We ran r2SCAN meta-GGA on the Cu-Li compound CuLi4 (I4/m) and found that its density of electronic states g(E) within roughly 0.4 eV on either side of the Fermi level is 0.362 states/eV per atom.
When the vanadium tantalum niobium carbide VTa2NbC4 (R3m) is calculated with AM05, the density of electronic states g(E) within roughly 0.4 eV on either side of the Fermi level is 0.404 states/eV per atom.
When a neutral La antisite on the Pd site (9-fold site) in La-Pd-Tl compound LaPdTl (P31m) (27-atom cell) is calculated with r2SCAN+SOC, the density of electronic states g(E) within roughly 0.4 eV on either side of the Fermi level is 0.646 states/eV per atom.
We ran r2SCAN meta-GGA on Cd substituting for Ge in yttrium germanide Y5Ge3 (P63/mcm) (1 in 12) and found that its density of electronic states g(E) within roughly 0.4 eV on either side of the Fermi level is 0.586 states/eV per atom.
When the Zr-Pd-Zn compound Zr3Pd2Zn (P4mm) is calculated with TM, the density of electronic states g(E) within roughly 0.4 eV on either side of the Fermi level is 0.824 states/eV per atom.
We ran r2SCAN+rVV10 on the yttrium iron telluride Y6FeTe2 (P-62m) and found that its density of electronic states g(E) within roughly 0.4 eV on either side of the Fermi level is 0.831 states/eV per atom, its spin polarization near E_F is 5.69 % and its highest spin moment of any atom is 2.621 Bohr magnetons.
When a neutral O interstitial in Pt-Ag-Sn compound Pt2AgSn4 (R-3m) (28-atom cell) is calculated with GGA-PBEsol, the density of electronic states g(E) within roughly 0.4 eV on either side of the Fermi level is 0.325 states/eV per atom.
We ran r2SCAN-L on the Ba-Mg-Ag compound BaMg6Ag2 (P4/mmm) and found that its density of electronic states g(E) within roughly 0.4 eV on either side of the Fermi level is 0.487 states/eV per atom.